Calculated properties

the gas-phase abstraction WH2Cp2 + NH2 → WHCp2 + NH3 by ωB97X-D3(BJ) -> ΔS of reaction at 1 bar and 298 K 8.1 J/(mol K), vibrational zero-point term in ΔrH 14.0 kJ mol⁻¹
quartz (SiO₂) [P3₂21], Ce on the Si site (Ce_Si), chemical potentials referenced to the elemental phases by DFT-HSE06 (remark: a hybrid suits this metal reservoir poorly; not checked against measurements) -> midgap formation energy 0.12 eV, q minimizing the formation energy E_f(q) at EF = Eg/2 above the VBM 0.00 e, defect formation energy of the 0 charge state for EF at the valence band edge 0.12 eV, defect formation energy of the -1 charge state for EF at the valence band edge 4.88 eV
an adlayer of SiH3 on Si-terminated IrSi(011) (axes b < a < c), 1.57 nm² cell by optB88-vdW//rev-vdW-DF2 (remark: not checked against measurements) -> average formation energy per adsorbate with respect to SiH₄ and H₂ gases, 2.5 adsorbates/nm² -1.27 eV, average formation energy per adsorbate with respect to SiH₄ and H₂ gases, 3.8 adsorbates/nm² -1.19 eV, average formation energy per adsorbate with respect to SiH₄ and H₂ gases, 5.1 adsorbates/nm² -1.14 eV, average formation energy per adsorbate with respect to SiH₄ and H₂ gases, 7.6 adsorbates/nm² -0.77 eV, average formation energy per adsorbate with respect to SiH₄ and H₂ gases, 8.9 adsorbates/nm² -0.59 eV, average formation energy per adsorbate with respect to SiH₄ and H₂ gases, 10.2 adsorbates/nm² -0.44 eV
gas-phase reaction Al(C2H5)2(CH3O) → AlH(C2H5)(CH3O) + C2H4 by r2SCAN-D4//PBE0-D3(BJ) (remark: the same calculation in ωB97M-V missed its lab check on main-group barriers) -> enthalpy barrier at 298 K for one step 131.3 kJ mol⁻¹
ZrO₂ with niobium on 12.5% of its cation sites and charge-compensating vacancies on 3.12% of its cation sites, in the polar orthorhombic Pca2_1 phase, cell and ions relaxed to zero stress, single Zr₂₇Nb₄O₆₄ SQS cell, single-domain state, 1 along the long axis, 3 along P measured from the fluorite phase by DFT (LDA) (remark: not checked against measurements) -> C11 367 GPa, C22 356 GPa, C33 340 GPa, C23 121 GPa, C13 113 GPa, C12 150 GPa
interstitial oxygen in amorphous indium zinc oxide (In:Zn = 2:1), at a site where it rests at charge 0 as a peroxide ion, with O bonded to In at 2.26 Å, In at 2.31 Å, In at 2.34 Å, and O bonded to In at 2.22 Å, In at 2.33 Å, Zn at 2.47 Å by DFT-HSE06 (remark: a learned potential made the glass; not checked against measurements, and a related check on crystals missed; a single hole may be bound too weakly; one site in one model) -> correlation energy U including structural relaxation -0.82 eV
NiSi [Pnma], Na interstitial defect (Naᵢ) by PBEsol on r2SCAN geometries (remark: not checked against measurements; it pushes an atom of Ni off its site) -> dissolution energy of Na, referenced to bulk Na 4.21 eV
a free-standing (011) film of 6 cation layers cut from polar orthorhombic (Pca21) Hf0.5Zr0.5O2, polar axis c, Hf and Zr in alternate planes, 1×2 cell, with 1 × (O²⁻ added on the positive face and O²⁻ taken off on the negative face) per 75 Å² cell by r2SCAN+rVV10 (remark: not checked against measurements) -> surface stress along the 5.25 Å cell edge (tensile positive) -1.17 N/m, surface stress τ transverse to the 5.25 Å unit-cell edge (τ > 0 tensile) 4.78 N/m, surface shear stress magnitude along the 5.25 Å cell vector 1.14 N/m
InGaZnO₄ in the amorphous state, Zn atom (neighbours O at 1.91, 1.91, 1.97 and 2.39 Å; nearest metal Ga at 2.84 Å; 2.69 Å from the defect) at an O vacancy (charge +2; the missing O was bonded to 1 In, 1 Ga and 1 Zn; nearest metals In at 2.2 Å, Ga at 2.4 Å, Zn at 2.7 Å, Zn at 2.8 Å and In at 3.2 Å) by DFT-r2SCAN (remark: such values missed their lab check; a learned potential made the glass) -> zinc-67 quadrupolar coupling C_Q 40.0 MHz, asymmetry parameter η of the electric field gradient tensor 0.52
cubic BaNbO₃, r2SCAN lattice parameters and atomic positions by LAK + Boltzmann transport with a constant mean free path (remark: the same calculation in r2SCAN missed its lab check) -> apparent carrier density 1/(e·abs(⟨RH⟩)) at 295 K 1.93 ×10²² cm⁻³, 295 K Hall mobility per nm of MFP 2.12 cm² V⁻¹ s⁻¹
dissociative electron attachment to gas-phase ReO(OH) yielding Re(OH)⁻ + O by r2SCAN-D4//ωB97X-D3(BJ) (remark: not checked against measurements) -> reaction threshold energy from thermochemistry at 0 K 6.40 eV
vapor-phase elimination of atomic Cl from CCl₃O to give COCl₂, parent molecule: trichloromethoxy radical by ωB97M-V//ωB97X-D3(BJ) (remark: not checked against measurements) -> ΔE_diss(0 K) -0.63 eV